Calculated properties

According to DFT-PBEsol, a sheet of Hf4S4TeSe3 (remark: doubtful: the reference from which the result counts may be unsound) has an energy of mixing from HfSTe and HfSSe as such sheets of 1.556 meV/atom.